First-principles data

When a lone Pt ad-atom on Pd(111) is calculated with RPBE (remark: the same calculation in r2SCAN+rVV10 missed its lab check on metal adatoms; the slab's magnetism may be an artefact), the ΔE_ads from the free atom (negative = exothermic) is -3.455 eV.
We ran DFT (PBEsol) on a single Ru adatom on In-substituted Cu(100) (In in 1/4 of the top layer) (remark: the same calculation in r2SCAN+rVV10 missed its lab check on metal adatoms; the adatom is metastable, as it's lower once it enters or rearranges the surface; the added element's arrangement is assumed) and found that its ΔE_ads from the free atom (negative = exothermic) is -4.452 eV.
When a homoepitaxial Rh adatom on Rh(111) under 1.5% biaxial compressive strain is calculated with r²SCAN+rVV10 (remark: this method missed its lab check on metal adatoms; the slab's magnetism may be an artefact), the ΔE_ads from the free atom (negative = exothermic) is -4.139 eV.
When a lone aluminum adatom on Al(110) is calculated with r²SCAN+rVV10 (remark: this method missed its lab check on metal adatoms), the ΔE_ads from the free atom (negative = exothermic) is -3.742 eV.
When a single Ru adatom on one layer of pseudomorphic Nb on W(110) is calculated with DFT (PBEsol) (remark: the same calculation in r2SCAN+rVV10 missed its lab check on metal adatoms; the added element's arrangement is assumed), the ΔE_ads from the free atom (negative = exothermic) is -7.203 eV.
We ran r²SCAN+rVV10 on Ru on Mo(110)-supported pseudomorphic bilayer Nb (one adatom) (remark: this method missed its lab check on metal adatoms; the added element's arrangement is assumed) and found that its ΔE_ads from the free atom (negative = exothermic) is -5.887 eV.
We ran r²SCAN+rVV10 on a single Ru adatom on In-substituted Ta(110) (In in 1/4 of the top layer) (remark: this method missed its lab check on metal adatoms; the added element's arrangement is assumed) and found that its ΔE_ads from the free atom (negative = exothermic) is -6.403 eV.
When a single C adatom on monolayer WSe2 is calculated with r²SCAN+rVV10 (remark: not checked against measurements; the adatom is metastable, as it's lower once it enters or rearranges the surface), the ΔE_ads from the free atom (negative = exothermic) is -3.949 eV.
When a single Ag adatom on Ir(111) is calculated with r²SCAN+rVV10 (remark: this method missed its lab check on metal adatoms), the ΔE_ads from the free atom (negative = exothermic) is -2.961 eV.
We ran r²SCAN+rVV10 on an individual cobalt atom adsorbed on Ru(0001) with 1/4 ML of cobalt embedded in the first atomic layer (remark: this method missed its lab check on metal adatoms; the added element's arrangement is assumed) and found that its ΔE_ads from the free atom (negative = exothermic) is -4.046 eV.
When isolated Ag_ad on H:Si(100)-(2×1) (one Si–H bond per dimer atom) is calculated with HSE06+D3(BJ)//r²SCAN+rVV10 (remark: the same calculation in r2SCAN+rVV10 missed its lab check on metal adatoms; it lies within the top layers, so is no ordinary adatom), the ΔE_ads from the free atom (negative = exothermic) is -1.076 eV.
We ran r²SCAN+rVV10 on a single Mo adatom on Ga-substituted Co(0001) (Ga in 1/4 of the top layer) (remark: this method missed its lab check on metal adatoms; the added element's arrangement is assumed) and found that its ΔE_ads from the free atom (negative = exothermic) is -2.788 eV.
We ran r²SCAN+rVV10 on a lone Rh ad-atom directly on TiN(100), with no layer in between (remark: this method missed its lab check on metal adatoms; the program warned about an electronic state) and found that its ΔE_ads from the free atom (negative = exothermic) is -3.779 eV.
We ran r²SCAN+rVV10 on a single B adatom on a MoS2 monolayer (remark: not checked against measurements; the adatom is metastable, as it's lower once it enters or rearranges the surface) and found that its ΔE_ads from the free atom (negative = exothermic) is -2.795 eV.
We ran rev-vdW-DF2 on a lone Al ad-atom directly on NiAl(110), with no layer in between (remark: the same calculation in r2SCAN+rVV10 missed its lab check on metal adatoms) and found that its ΔE_ads from the free atom (negative = exothermic) is -3.139 eV.